{"formula": "ordered In0.2Al0.8As0.8Sb0.2", "sg": "I-4m2, #119", "case": "in the GaAl4As4Sb lattice", "xc": "PBEsol", "lowest optical phonon frequency at Γ (imaginary shown as negative) [cm^-1]": 48.36}
{"formula": "L21 MnCo2Ge", "case": "(001) biaxial strain, ε = -4.5%", "xc": "PET-OMat-S (machine-learned potential)", "lowest optical phonon frequency at Γ (imaginary shown as negative) [cm^-1]": 199.4}
{"formula": "Ti2WNi", "sg": "Fm-3m, #225", "case": "uniaxial [001] strain of +1.5%, laterally clamped", "xc": "EAM (force field)", "lowest optical phonon frequency at Γ (imaginary shown as negative) [cm^-1]": 170.0}
{"formula": "ordered InPSTe2.5Se0.5", "sg": "P1, #1", "case": "[010] axis strained uniaxially by +0.5%", "xc": "r²SCAN", "lowest optical phonon frequency at Γ (imaginary shown as negative) [cm^-1]": 29.47}
{"formula": "Sc2TiGaC", "sg": "P4/mmm, #123", "xc": "BEEF-vdW", "lowest optical phonon frequency at Γ (imaginary shown as negative) [cm^-1]": 120.6}
{"formula": "CuPS3", "sg": "P42/mnm", "xc": "r²SCAN+D4", "lowest optical phonon frequency at Γ (imaginary shown as negative) [cm^-1]": 43.52, "direction-averaged optical dielectric constant": 6.671, "n_avg (long-wavelength limit, mean over directions)": 2.583}
{"formula": "ordered AuIn0.5Ga0.5O2", "sg": "Pmma, #51", "xc": "PET-OMat-S (machine-learned potential)", "lowest optical phonon frequency at Γ (imaginary shown as negative) [cm^-1]": 40.09, "directionally averaged lattice thermal conductivity κL at 300 K [W/m-K]": 9.504, "mean phonon thermal conductivity κph at 300 K, excluding phonon-isotope scattering [W/m-K]": 9.520}
{"formula": "YCu3Sb2", "sg": "P-3m1, #164", "xc": "PBEsol", "lowest optical phonon frequency at Γ (imaginary shown as negative) [cm^-1]": 59.99}
{"formula": "Rh2ZnAl", "sg": "P4/mmm, #123", "xc": "vdW-DF2", "lowest optical phonon frequency at Γ (imaginary shown as negative) [cm^-1]": 125.2}
{"formula": "Co2AlSi", "sg": "Fm-3m, #225", "case": "(110) biaxial strain, ε = -0.8%", "xc": "PBEsol", "lowest optical phonon frequency at Γ (imaginary shown as negative) [cm^-1]": 236.6}
{"formula": "Sc2Se", "sg": "P4/nmm, #129", "case": "in the Sc2S lattice", "xc": "HSE06", "lowest optical phonon frequency at Γ (imaginary shown as negative) [cm^-1]": 99.46}
{"formula": "Pd3Zn", "sg": "I4/mmm, #139", "xc": "PBEsol", "lowest optical phonon frequency at Γ (imaginary shown as negative) [cm^-1]": 134.6}
{"formula": "Al7As2Sb5", "sg": "R3m, #160", "case": "[11-20] axis strained uniaxially by -2%", "xc": "r²SCAN", "lowest optical phonon frequency at Γ (imaginary shown as negative) [cm^-1]": 32.59}
{"formula": "Ga6P2As3Sb", "sg": "P3m1", "xc": "r²SCAN", "lowest optical phonon frequency at Γ (imaginary shown as negative) [cm^-1]": 37.53, "directionally averaged lattice thermal conductivity κL at 300 K [W/m-K]": 23.66, "lattice contribution to the thermal conductivity normal to the c axis at 300 K [W/m-K]": 27.96, "mean phonon thermal conductivity κph at 300 K, excluding phonon-isotope scattering [W/m-K]": 24.20}
{"formula": "ZnSe", "sg": "Pmmn, #59", "xc": "PBEsol", "lowest optical phonon frequency at Γ (imaginary shown as negative) [cm^-1]": 40.24, "directionally averaged lattice thermal conductivity κL at 300 K [W/m-K]": 4.033, "mean phonon thermal conductivity κph at 300 K, excluding phonon-isotope scattering [W/m-K]": 4.103, "observed": "ZnSe (sphalerite, F-43m): thermal conductivity = 19 W/(m K)"}
{"formula": "ZnInGaSe4", "sg": "I-4", "xc": "PBEsol", "lowest optical phonon frequency at Γ (imaginary shown as negative) [cm^-1]": 67.54}
{"formula": "SiAsS", "sg": "P-1, #2", "case": "uniaxial [100] strain of +2.4%, laterally clamped", "xc": "PET-MAD-S 1.6+D3(BJ) (machine-learned potential)", "lowest optical phonon frequency at Γ (imaginary shown as negative) [cm^-1]": 100.8}
{"formula": "VNi", "sg": "P21/m, #11", "case": "[010] axis strained uniaxially by +0.8%", "xc": "SevenNet-l3i5 (machine-learned potential)", "lowest optical phonon frequency at Γ (imaginary shown as negative) [cm^-1]": 102.0}
{"formula": "KLi2PO3S", "sg": "Cm", "xc": "SevenNet-l3i5 (machine-learned potential)", "lowest optical phonon frequency at Γ (imaginary shown as negative) [cm^-1]": 52.56}
{"formula": "Mg2Hg4Se5S", "sg": "Cm", "case": "+0.75% biaxial strain in the (100) plane", "xc": "r²SCAN", "lowest optical phonon frequency at Γ (imaginary shown as negative) [cm^-1]": 22.44}
{"formula": "Pb3CdSnS5", "sg": "R3m", "case": "+1% uniaxial strain along [0001], other dimensions held", "xc": "PET-OMat-S (machine-learned potential)", "lowest optical phonon frequency at Γ (imaginary shown as negative) [cm^-1]": 16.17}
{"formula": "triclinic Mg2V2O7", "case": "(010) biaxial strain, ε = -1%", "xc": "r²SCAN", "lowest optical phonon frequency at Γ (imaginary shown as negative) [cm^-1]": 71.00, "direction-averaged optical dielectric constant": 3.785, "n_avg (long-wavelength limit, mean over directions)": 1.946}
{"formula": "Al2B2P3Sb", "sg": "R3m", "xc": "PBEsol", "lowest optical phonon frequency at Γ (imaginary shown as negative) [cm^-1]": 74.83, "directionally averaged lattice thermal conductivity κL at 300 K [W/m-K]": 28.41, "lattice contribution to the thermal conductivity normal to the c axis at 300 K [W/m-K]": 35.65, "mean phonon thermal conductivity κph at 300 K, excluding phonon-isotope scattering [W/m-K]": 28.86}
{"formula": "Hg2ZnSSe2", "sg": "P3m1, #156", "xc": "r²SCAN", "lowest optical phonon frequency at Γ (imaginary shown as negative) [cm^-1]": 14.33}
{"formula": "ZnV2O6", "sg": "Amm2, #38", "case": "at 4 GPa", "xc": "PBEsol", "lowest optical phonon frequency at Γ (imaginary shown as negative) [cm^-1]": -49.09, "direction-averaged optical dielectric constant": 4.226, "n_avg (long-wavelength limit, mean over directions)": 2.056}
{"formula": "InBPSb", "sg": "Pmm2, #25", "xc": "PET-OMAD-S (machine-learned potential)", "lowest optical phonon frequency at Γ (imaginary shown as negative) [cm^-1]": 17.41}
{"formula": "MgHfPtZn", "sg": "F-43m, #216", "case": "at 10 GPa", "xc": "HSE06", "lowest optical phonon frequency at Γ (imaginary shown as negative) [cm^-1]": 112.8}
{"formula": "CF5NS2", "sg": "P-1", "case": "at 2 GPa", "xc": "HSE06+D3(BJ)", "lowest optical phonon frequency at Γ (imaginary shown as negative) [cm^-1]": 44.79}
{"formula": "Mg2CdHgS2Se2", "sg": "Pmm2", "xc": "r²SCAN", "lowest optical phonon frequency at Γ (imaginary shown as negative) [cm^-1]": 30.60, "direction-averaged optical dielectric constant": 5.460, "n_avg (long-wavelength limit, mean over directions)": 2.337}
{"formula": "ordered In0.75Al0.25As", "sg": "Pmm2, #25", "xc": "PBEsol", "lowest optical phonon frequency at Γ (imaginary shown as negative) [cm^-1]": 47.74}
{"formula": "Ga2AlPSb2", "sg": "I-4m2, #119", "xc": "PBEsol", "lowest optical phonon frequency at Γ (imaginary shown as negative) [cm^-1]": 54.34}
{"formula": "LaFBr2", "sg": "P63/mmc, #194", "case": "[11-20] axis strained uniaxially by -0.75%", "xc": "PET-MAD-S 1.6+D3(BJ) (machine-learned potential)", "lowest optical phonon frequency at Γ (imaginary shown as negative) [cm^-1]": 19.14}